DFT results

AM05 gives a silicon dopant on a nitrogen site (SiN) in Li₅NCl₂ (R-3m) (1 of 4 replaced) (remark: doubtful: the moment doesn't fit the electron count, so bands are partly filled on this k-mesh) a total spin moment ms of the cell of 0.567 μB and a maximum atom-resolved spin moment of 0.117 μB.

DFT (PBE) gives Ti₂GaSeS₂ (C2) a D(E) averaged from about 0.2 eV below to about 0.2 eV above EF of 0.651 states/eV per atom.

DFT (PBEsol) predicts that the (110) face of chalcopyrite CaGeN₂ (7.7 Å thick film) has a mean nearest-neighbour distance of 1.948 Å, a vertical distance between the film's topmost and bottommost nuclei of 6.494 Å and a min. internuclear distance of 1.754 Å.

AM05 gives a neutral O interstitial in AlNbO4 (I-4m2) (30-atom cell, from the pure elements) (remark: doubtful: it includes the strain energy of another functional's geometry) a formation enthalpy of 0.92 eV.

r2SCAN+rVV10 predicts that a sheet of 3R-WS2 (R3m) (1 layer) has an EA of 3.82 eV.

DFT (PBEsol) gives the (100) surface of beta-Ga2O3 (C2/m) (11.9 Å film) a mean nearest-neighbour distance of 1.869 Å, a vertical distance between the film's topmost and bottommost nuclei of 10.08 Å and a min. internuclear distance of 1.833 Å.

HSE06@PBE gives a sheet of InGaSe2 (P63mc) (3 layers) a calculated minimum direct energy gap of 1.477 eV.

PET-OMat-S (machine-learned potential) predicts that ordered Zr₀.₅Ti₀.₅Si (Pmn2₁) has an atomic volume of 16.4 A^3/atom.

DFT-LDA gives the (010) face of ordered AlAs₀.₂₅Sb₀.₇₅ (Cm) (10.7 Å thick film) an ionization potential of 5.08 eV.

DFT (PBE) gives the (110) face of Nb₂WMo₂ (C2/m) (8.5 Å thick film) a WF of 4.12 eV.

DFT (PBEsol) predicts that Ti₂TaNbNi₄Al₈ (Fmm2) has a density of 5.978 g/cm^3, a mean nearest-neighbour distance of 2.545 Å, a lattice parameter along the a axis of 5.743 Å, a unit-cell edge length b of 8.739 Å, a c lattice constant of 18.16 Å and a mean interatomic distance between tantalum and its 14 nearest neighbouring atoms of 2.805 Å.

DFT (PBE) gives the (010) face of ordered Ta₀.₅Nb₀.₅Sb (Imm2) (9.3 Å thick film) a WF of 4.57 eV.

AM05 predicts that the (010) face of ordered W₀.₆Mo₀.₄Si₂ (Fmmm) (7.9 Å thick film) (remark: doubtful: it includes the strain energy of another functional's geometry) has a surface energy σ of 2.67 J/m².

PET-OMat-S (machine-learned potential) predicts that the (100) face of tetragonal Bi₂Pd (5.0 Å thick film) has a surface energy σ of 0.51 J/m².

r2SCAN meta-GGA gives the (001) face of TaW₂ (Fmmm) (6.8 Å thick film) a D(E) averaged from about 0.2 eV below to about 0.2 eV above EF of 0.810 states/eV per atom.

SevenNet-0 (machine-learned potential) gives PtCuAl₄ (I422) a ΔEf of -0.52 eV/atom.

DFT (PBEsol) gives the (100) face of Co₂InSb (P2₁) (4.9 Å thick film) a surface energy σ of 0.85 J/m².

DFT (PBE) gives a sheet of TaAsBr (remark: doubtful) a WF of 3.91 eV.

RPBE gives a cadmium dopant on an aluminum site (CdAl) in ScAl (R-3m) (doped at 1 in 16, biaxially strained by +4.5% in the (111) plane) a D(E) averaged from about 0.4 eV below to about 0.4 eV above EF of 0.588 states/eV per atom.

DFT (PBEsol) gives the (010) face of CoPtNi (Imm2) (5.4 Å thick film) a magnetization M of 1.03 μB/atom.

WC predicts that L10 NiCu has an atomic volume of 10.8 A^3/atom.

PET-OMAD-S (machine-learned potential) gives LaRu₃SiGe (P6₃/mmc) a ΔEf of -0.52 eV/atom.

DFT (PBEsol) gives 2H-LiNbS₂ a lattice parameter along the a axis of 3.329 Å and a c lattice constant of 12.79 Å. Measurements on LiNbS2 (P63/mmc) find a = 3.331, c = 12.9 Å.

RPBE gives YMnAs₂ (P4/nmm) a magnetization M of 0.49 μB/atom.

DFT (PBEsol) gives MnFePtNi (P4mm) a lattice parameter along the a axis of 2.684 Å, a c lattice constant of 6.988 Å, a density of 12.02 g/cm^3, a mean nearest-neighbour distance of 2.527 Å and a min. internuclear distance of 2.476 Å.

SevenNet-l3i5 (machine-learned potential) predicts that the (110) face of Li₂ClF (P4/mmm) (4.8 Å thick film) (remark: doubtful: the cells may differ in a second way, such as a distortion that only some of them made, so their differences needn't come from the stated change) has a surface energy σ of -0.08 J/m².

DFT (PBE) gives a 2D slab of WMoSe₃Te (remark: doubtful) an ionization potential of 5.28 eV.

DFT (PBEsol) predicts that the (001) face of monoclinic HfO₂ (P2₁/c) (5.2 Å thick film) (remark: doubtful: the cells may differ in a second way, such as a distortion that only some of them made, so their differences needn't come from the stated change) has an ionization potential of 7.18 eV.

DFT (PBE) predicts that Ge₃SnSi₂N₈ (R-3m) has an atomic volume of 10.2 A^3/atom.

HSE06@PBE gives ordered Cd₀.₈Zn₀.₂Se (Cm) a calculated electronic band gap of 1.50 eV.

DFT (PBEsol) predicts that a germanium dopant on an aluminum site (GeAl) (site 1 of 6) in Ta₂NbWAl₁₂ (Pmmm) (1 of 24 replaced) has a substitution energy of 0.64 eV.

DFT-LDA predicts that In₂Ga₃BN₆ (P-6) has a calculated electronic band gap of 0.93 eV.